Calculated properties

At the r²SCAN level, orthorhombic TlNpTaO6 in Imma shows a magnitude of the spin contribution to the neptunium magnetic moment in the presence of SOC of 0.94 μ_B. According to r²SCAN, tetragonal Sc5Fe2Au in I4/mcm has a magnitude of the spin contribution to the scandium magnetic moment in the presence of SOC of 0.31 μ_B, a magnitude of the spin contribution to the iron magnetic moment in the presence of SOC of 2.22 μ_B and a total spin moment M_spin with spin–orbit coupling (SOC) of 1.55 μB per formula unit. At the r²SCAN level, tetragonal Ti4RhBi2 in I4/mcm shows a magnitude of the spin contribution to the titanium magnetic moment in the presence of SOC of 0.56 μ_B. At the r²SCAN+U level, tetragonal RaSr2CoO5 in I4/mcm shows a magnitude of the spin contribution to the cobalt magnetic moment in the presence of SOC of 2.93 μ_B. According to r²SCAN, monoclinic Ni2Rh4IrPt2 in C2/m has a magnitude of the spin contribution to the nickel magnetic moment in the presence of SOC of 0.93 μ_B, a magnitude of the spin contribution to the rhodium magnetic moment in the presence of SOC of 0.53 μ_B, a magnitude of the spin contribution to the iridium magnetic moment in the presence of SOC of 0.28 μ_B, a magnitude of the spin contribution to the platinum magnetic moment in the presence of SOC of 0.19 μ_B and a total spin moment M_spin with spin–orbit coupling (SOC) of 4.40 μB per formula unit. According to r²SCAN, tetragonal NiPt3 in P4/mmm has a magnitude of the spin contribution to the nickel magnetic moment in the presence of SOC of 1.06 μ_B and a total spin moment M_spin with spin–orbit coupling (SOC) of 1.84 μB per formula unit. According to r²SCAN+rVV10, cubic Rb4Pa3US12 in Im-3m has a magnitude of the spin contribution to the uranium magnetic moment in the presence of SOC of 1.07 μ_B. At the r²SCAN level, tetragonal Ti2NbPtN in P4/mmm shows a magnitude of the spin contribution to the titanium magnetic moment in the presence of SOC of 0.23 μ_B, a magnitude of the spin contribution to the niobium magnetic moment in the presence of SOC of 0.17 μ_B and a total spin moment M_spin with spin–orbit coupling (SOC) of 1.08 μB per formula unit. At the r²SCAN+rVV10 level, trigonal NiCr2Te6 in P-31m shows a magnitude of the spin contribution to the nickel magnetic moment in the presence of SOC of 0.20 μ_B and a magnitude of the spin contribution to the chromium magnetic moment in the presence of SOC of 3.04 μ_B. At the r²SCAN+U level, Rb4La3PuO8 in R-3m shows a magnitude of the spin contribution to the plutonium magnetic moment in the presence of SOC of 4.27 μ_B and a total spin moment M_spin with spin–orbit coupling (SOC) of 4.85 μB per formula unit. At the r²SCAN level, monoclinic PdPaS3 in P2_1/c shows a magnitude of the spin contribution to the palladium magnetic moment in the presence of SOC of 0.26 μ_B. According to r²SCAN+U, trigonal TlFeOsO6 in P312 has a magnitude of the spin contribution to the iron magnetic moment in the presence of SOC of 3.93 μ_B, a magnitude of the spin contribution to the osmium magnetic moment in the presence of SOC of 0.65 μ_B and a total spin moment M_spin with spin–orbit coupling (SOC) of 3.40 μB per formula unit.